DFT results

formula  space group  case  method  remark  ω_max(Γ) [cm^-1]
CoRu2Hf3  #123  -  r2SCAN  without LO-TO splitting  215
SnCu4P10  #160  -  r2SCAN  without LO-TO splitting  494
Ir2LaGeSi  #107  -  PET-OMat-S (machine-learned potential)  without LO-TO splitting  362
CdZn2O3  Cmc21  -  PBEsol  without LO-TO splitting  538
Cu3SrBaO5  #38  -3% biaxial strain in the (001) plane  PBEsol  without LO-TO splitting  606
Ga3Co4Mn  #166  -  PET-OMat-S (machine-learned potential)  without LO-TO splitting  255
AlNi6Zr  #123  +3% biaxial strain in the (110) plane, other dimensions held  EAM (force field)  without LO-TO splitting  302
Al3Cu2Ta  #99  -  PBEsol  without LO-TO splitting  304
TaB  #63  +1.5% uniaxial strain along [001], other dimensions held  HSE06  without LO-TO splitting  586
MgZrP2  R-3m  -  PET-OMAD-S (machine-learned potential)  without LO-TO splitting  318
β-SeO2  Pmc21  +1.6% biaxial strain in the (001) plane  PET-OMat-S+D3(BJ) (machine-learned potential)  without LO-TO splitting  887
Cu2SnTe3  Imm2  -  LDA  without LO-TO splitting  193